DFT results

tetragonal Al₂CuAsSe₂ [I-4m2, #119], missing Cu atom (v_Cu)
functional: a hydrogen-like model (on r²SCAN's band mass)
remark: a hydrogen-like estimate
acceptor energy level EA measured from the top of the valence band: 0.13 eV
ionisation energy of the defect's deepest level with respect to the closer band edge: 0.13 eV